Calculated properties

| Formula | Symmetry | System | Functional | Remark | Result |
|---|---|---|---|---|---|
| solid In2(C8H18As)2(Et)4 (C8H18As has SMILES CC(C)(C)[As-]C(C)(C)C) | - | molecular crystal, space group P2/c, 2 formula units per primitive cell | rev-vdW-DF2 | - | mean In–C bond distance 2.219 Å; mean In–As bond distance 2.743 Å; closest approach of carbon and hydrogen atoms in different molecules 2.74 Å; closest intermolecular H···H contact 2.37 Å; closest intermolecular C···C contact 3.60 Å |
| (0001) surface of β-Si3N4 with 6.0 OH and 6.0 NH groups per square nanometre | - | tetrakis(dimethylamido)hafnium adsorbed on a full inhibitor layer of bis(dimethylamino)dimethylsilane (bound by SiMe2(NMe2)2 + H* → SiC4H12N* + C2H7N; 2.0 per nm²), less one molecule per cell,, 1.50 nm² cell, gas at 10 Pa | transition-state theory on ωB97M-V//r2SCAN+rVV10 | not checked against measurements; the slab has a lower form; with estimated vibrations | log10 of the equilibrium site occupancy (fraction of sites) by the intact molecule at 250 °C, neglecting reactions -4.6 |
| aqueous equilibrium [SnF3]⁻ + F⁻ ⇌ [SnF4]²⁻ | - | - | r2SCAN-D4/SMD//B3LYP-D4 with no outer waters | the same calculation in ωB97M-V/SMD missed its lab check; the method's mean absolute error on like measurements is 8.8 log units | log10 of the association constant at 25 °C 2.6 |
| shorted FeCAP made of (001)-oriented Pca21 Hf0.5Zr0.5O2 and W(110) electrodes | - | 8 cation planes thick, ordered alloy, bcc W strained to fit the film, abrupt single-domain model, polarization counted from cubic fluorite, with 1/2 O added for each outermost cation at its top interface, polarized away from the top interface | r2SCAN+rVV10 | not checked against measurements | out-of-plane polarisation at the film centre normalised to the bulk value 106 % |
| water-induced Ge–H scission in GeH3-H under aqueous conditions | - | 3 further explicit waters, in pure water, direct path with no adduct | DLPNO-CCSD(T)/CBS//B3LYP-D4 plus ωB97M-V/SMD solvation | this method missed its lab check | relative Gibbs energy of the pre-reactive complex (25 °C, separated reactants as zero) 19.6 kJ mol⁻¹; ΔGTS relative to the free reactants at 25 °C (Ge–O formed, Ge–H broken, 4 H transferred) 208.4 kJ mol⁻¹; ΔG(separated reactants → product complex) at 25 °C 18.8 kJ mol⁻¹ |
| a-InGaZnO (In:Ga:Zn = 1:1:4) | - | O atom (bonded to 1 In and 3 Zn; 3.17 Å from the defect) at an O vacancy holding one H (charge +1; as H on metal; the missing O was bonded to 1 In, 1 Ga and 1 Zn; nearest metals In at 1.8 Å, Zn at 2.5 Å, Ga at 2.6 Å, In at 3.2 Å and Zn at 3.4 Å) | r2SCAN | not checked against measurements; a learned potential made the glass; without the cell's charged background, about 0.2 eV higher per unit of positive charge; with the core hole its sign may differ | initial-state oxygen 1s core-electron binding energy minus its mean value in the film without defects 0.24 eV; initial-state oxygen 1s core-electron binding energy minus that of the same atom without the defect 0.00 eV |
| O vacancy at the 180° domain boundary on the (010) plane in polar Pca2₁ HfO2 | - | with the tetragonal pattern kept and the polar layers in register, at -1% biaxial strain across the polar axis, charge +2, defect at (0.25, 0.75, 0.25) of the non-polar parent's cell, 3-fold O site, one defect per 53 Å² of wall | r2SCAN+rVV10 | not checked against measurements; uncorrected for its images' field, which can attract the wall | magnitude of the energy change of the defect from one domain to the other 0.021 eV |
| substitutional Co on the Mo site in freestanding 2H-MoTe2 monolayer | - | - | dielectric-dependent range-separated hybrid r2SCAN | the defect holds the carrier little better than the perfect sheet does; such values missed their lab check | trap level Et − Ev (-2/-1) 1.89 eV; trap depth Ec − Et (-2/-1) 0.01 eV; position of the -1/-2 defect transition level relative to E_vac -3.51 eV |
| aqueous [HfF6]²⁻ | - | octahedral, singlet | B3LYP-D4/C-PCM with 12 explicit outer waters | - | av. Hf–F bond distance 2.033 Å; no. of H-bonds donated to outer H₂O 0.00; number of hydrogen bonds accepted from outer-sphere water molecules 8 |
| Ti | P63/mmc | F migration by the interstitial mechanism, at the highest saddle for diffusion in three dimensions, F next to 4 Ti | r2SCAN | rough, from a coarse k-mesh | relaxation volume 12.6 Å3 |
| monoclinic InGaZnO4 | P2/m | Al_Zn-V_Zn, with its cations ordered, in its lowest form at each charge | DD-r2SCAN | not checked against measurements | charge-state -1 relaxation volume, Fermi level pinned to the valence band edge -6.9 Å3; defect relaxation volume in charge state -1 at EF = E_CBM -10.6 Å3; linear strain dependence of the formation energy under in-plane biaxial tension on (001), defect charge -1, Fermi level pinned at the valence band edge 1 meV/%; linear coefficient of E_f(ε) for uniaxial stress in the [100] direction, ε > 0 in tension, charge state -1, εF at the VBM 10 meV/% |
| amorphous indium zinc oxide with an atomic In:Zn ratio of 2:1 | - | Zn atom (neighbours O at 1.81, 1.86 and 1.98 Å; nearest metal Zn at 2.86 Å; 2.28 Å from the defect) at an O vacancy (charge +2; the missing O was bonded to 1 In and 3 Zn; nearest metals Zn at 2.0 Å, Zn at 2.0 Å, Zn at 2.3 Å, In at 2.7 Å and In at 3.3 Å) | LAK ΔSCF on r2SCAN geometries | not checked against measurements; a learned potential made the glass; without the cell's charged background, about 0.2 eV higher per unit of positive charge | Zn 2p binding energy relative to the average for zinc in the defect-free film 0.72 eV |
| cubic RhSi | P2_13 | free-standing (111) nanofilm (thickness 0.54 nm), 8 atomic layers, unlike faces with the top one Rh-terminated and cut 0.81 Å above the next Si layer, 300 K, current along [1-21] | PBEsol on rescaled r2SCAN geometries | not checked against measurements | G_ball/W (ΔEF = -0.2 eV) 1.88 G₀/nm; G_ball/W (ΔEF = -0.1 eV) 2.40 G₀/nm; G_ball/W (ΔEF = +0.1 eV) 2.25 G₀/nm; G_ball/W (ΔEF = +0.2 eV) 1.87 G₀/nm |
| gaseous SnCl(OH)3⁺ | - | doublet, cation of: chlorotrihydroxotin | ωB97X-D3(BJ) | - | net atomic charge of tin in the Hirshfeld scheme 0.92 e; net atomic charge of chlorine in the Hirshfeld scheme 0.00 e; lowest Hirshfeld charge on a single hydroxo ligand -0.08 e; most positive Hirshfeld fragment charge of a hydroxo (OH) ligand 0.08 e; Hirshfeld spin density on Sn 0.00; Hirshfeld spin density on Cl -0.01 |
| an isolated pair of neutral Mn atoms | - | lowest electronic state found, spin-unrestricted | scalar-relativistic r2SCAN | - | ⟨S²⟩ at 0.5 Å 2.01; ⟨S²⟩ at 0.6 Å 2.01; ⟨S²⟩ at 0.7 Å 2.02; ⟨S²⟩ at 0.8 Å 2.02; ⟨S²⟩ at 0.9 Å 2.01; ⟨S²⟩ at 1 Å 2.01 |
| the reaction AlH2* → AlH* + H* on Al/Rh-terminated RhAl(110) | - | - | harmonic transition-state theory on optB88-vdW//rev-vdW-DF2 | the same calculation in rev-vdW-DF2 missed its lab check on barriers | lg(k_fwd/s⁻¹) at 200 °C 13.0; lg(k_fwd/s⁻¹) at 300 °C 13.0; lg(k_fwd/s⁻¹) at 400 °C 13.1; log10 of the reverse rate constant in s⁻¹ at 300 °C, per site at unit coverages 12.6 |
| zinc-blende GaAs | F-43m | vacancy of As, charge 0, spin 1/2, about Cs symmetry, nucleus: As with 4 Ga at 2.45 to 2.46 Å, 6.28 Å from the atom with the most spin, mean of 2 alike | HSE06 | this charge is never the stable one; the isotropic part lacks core polarization; in a test radical the isotropic part was over 25% off the all-electron value | isotropic part of the ⁷⁵As hyperfine interaction 57.3 MHz; ⁷⁵As anisotropic hyperfine constant b (A∥ = a + 2b) 4.95 MHz |
| single Co atom on suspended h-BN monolayer with a tetravacancy centred on one N whose 6 edge atoms are substituted by O | - | - | RPBE on r2SCAN+rVV10 geometries | not checked against measurements; assumes that the spin changes freely | trans-sheet penetration energy barrier measured from the as-landed position 0.76 eV |
| the reaction SiI4* → SiI3* + I* on Si-terminated TiSi(210) (axes b < c < a) | - | - | r2SCAN+rVV10//rev-vdW-DF2 | not checked against measurements; an adsorbate has partly split | reaction energy with each species adsorbed separately -0.29 eV |
| gas-phase dissociation HfCp2F2 → HfCp2F + F | - | - | B2GP-PLYP-D3(BJ)//ωB97X-D3(BJ) | not checked against measurements | bond strength (BDE, 0 K) 6.27 eV |
| W(110) whose terrace holds 0.9 Cl atoms per nm² | - | etch step *WOCl2 + *Cl → WOCl3(g) (the W is an adatom, and takes Cl from the terrace), 1.13 nm² cell | rev-vdW-DF2//r2SCAN+rVV10 | not checked against measurements | reaction energy to the adsorbed products, before desorption 0.95 eV; ΔE_rxn with the product adsorbed in its lowest-energy form found 0.67 eV |
| amorphous Ta2O5 with 4.7 OH per 100 Å² of surface | - | reaction O-H* + MoO2Cl2 → O-MoO2Cl* + HCl at a full inhibitor layer of butylphosphonic acid (bound by BuPO3H2 + OH* → PC4H10O3* + H2O; 4.7 per nm²), less one molecule per cell,, 1.27 nm² cell | optB88-vdW//r2SCAN+rVV10 | not checked against measurements; one patch of a glass that a learned potential made; the reference layer relaxed to a lower form; the slab has a lower form | transition-state energy relative to the separated reactants 0.72 eV; energy barrier with respect to the adsorbed state 1.97 eV; inhibitor-induced shift in transition-state energy (inhibited minus uninhibited surface, each at its best site) 1.98 eV; ΔEr for forming the adsorbed products from the non-interacting reactants -0.15 eV; overall energy change of reaction from isolated reactants to isolated products 0.11 eV |
| 2×1-reconstructed (100) face of germanium with one hydrogen atom chemisorbed on every dimer atom | - | band of the skeletal bend at N bonded to two C and Ge (mixed with the Ge-N stretch of N bonded to two C and Ge; skeletal bend at Ge bonded to three Ge and N; one mode per cell) at the reacting site after the step Ge-H* + SiMe3(NMe2) → Ge-NMe2* + SiHMe3, 1.3 nm² cell | rev-vdW-DF2 | not checked against measurements; the product may have lower forms | infrared band strength per cell for out-of-plane polarisation 2.1 km/mol |
| HF2⁻-mediated Si–O bond breaking with NH4⁺ participation in the SiO2 model compound Si(OSiH3)(OH)2-OSiH3 in water | - | 3 further explicit waters, etchant at 1 mol/L, its parts already together, associative path | ωB97M-V/C-PCM//B3LYP-D4 | this method missed its lab check; in ωB97M-V/SMD it lies below a neighboring minimum, so is no barrier from that side | Gibbs free energy of the second transition state (H transfer) relative to the separated reactants at 25 °C 36.3 kJ mol⁻¹; Gibbs energy ΔG of the Si–O bond-breaking transition state TS3 at 25 °C referenced to infinitely separated reactants 40.8 kJ mol⁻¹ |
| gaseous butanethiol (BuSH) | - | C atom (bonded to 3 H and C), isolated molecule | r2SCAN+rVV10 | - | d_C-H 1.09 Å; C–C bond length 1.52 Å |
| O(2×2)/Ru(0001) surface with hcp-site O at 1/4 ML coverage | - | Br atom (bonded to Hf, and to 3 Ru of the surface; one of 2 alike) of intact adsorbed HfBr4, coverage 0.99 per nm² | RPBE ΔSCF on r2SCAN+rVV10 geometries | not checked against measurements; partly dissociated, with a bond stretched by over 18%; a bond of the surface opens | Br 3d5/2 binding energy shift relative to Br bonded to Hf in gas-phase HfBr4 (work function of the adsorbate-free surface added) -1.64 eV |
| clean Mo(110) | - | reaction MoCl5 → MoCl4* + Cl* at a full inhibitor layer of C6H6 (bound by C6H6 → C6H5* + ½ H2; 2.6 per nm²), 1.54 nm² cell | r2SCAN+rVV10 | not checked against measurements; other bonds change too; the inhibitors move aside, over an unknown barrier | ΔEr for forming the adsorbed products from the non-interacting reactants -3.60 eV |
| amorphous Hf2Si2O5N2 | - | reaction Hf-N + NH3 → Hf-NH2 + H-N of one molecule with one Hf-N bond, at the bond with the lowest transition state found | PBE0-D3(BJ) on r2SCAN+rVV10 geometries | barely checked against measurements; a learned potential made the glass; probably about 0.2 eV too low, to judge by coupled cluster on molecules; the search is unsure in glasses with a metal; the attacked bond doesn't fully break; a higher saddle may lie on the way; includes the molecule's move from another atom, where it may react more easily | activation energy Ea from the lowest-energy pre-reaction state at the bond 1.17 eV |
| gas-phase reaction Ru(dmbd)(CO)3 → Ru(CO)3 + dmbd | - | dmbd: 2,3-dimethylbutadiene | a collision-limit estimate on ωB97M(2)//PBE0-D3(BJ) | not checked against measurements | log10(k∞,max/s⁻¹) at 200 °C -13.9; log10(k∞,max/s⁻¹) at 300 °C -7.9; log10(k∞,max/s⁻¹) at 400 °C -3.8 |
| 4H hexagonal Ag | - | (10-11) top surface, current in that plane and perpendicular to [-12-10], single crystal with fully diffuse surfaces | r2SCAN + a Boltzmann size-effect model | not checked against measurements | line resistivity at 295 K (5 nm CD, aspect ratio 1) 22.2 micro-ohm cm; line resistivity at 295 K (10 nm CD, aspect ratio 1) 11.9 micro-ohm cm; line resistivity at 295 K (20 nm CD, aspect ratio 1) 6.72 micro-ohm cm |
| the gas-phase reaction BCl2(StBu) → BCl2 + StBu | - | - | a collision-limit estimate on ωB97M(2)//PBE0-D3(BJ) | not checked against measurements | log10(k∞,max/s⁻¹) at 200 °C -28.1; log10(k∞,max/s⁻¹) at 300 °C -19.8; log10(k∞,max/s⁻¹) at 400 °C -13.9 |
| gas-phase ion-pair dissociation e⁻ + SnFI3 → SnI3⁺ + F⁻ + e⁻ | - | - | r2SCAN-D4//ωB97X-D3(BJ) | not checked against measurements | thermodynamic energy threshold E_thr at 0 K 8.87 eV |